DFT results

At the r2SCAN level, complex of one oxygen vacancy and 2 fluorine atoms near the m-HfO₂(001)/a-SiO₂ interface (in the amorphous SiO₂, 0.6 Å away from interface 1) (remark: one site in one model; shallow levels aren't counted) shows a most stable charge state for E_F at the valence band maximum of monoclinic HfO₂ of 2 e and a stable charge with the Fermi level at the CBM of monoclinic HfO₂ of -2 e.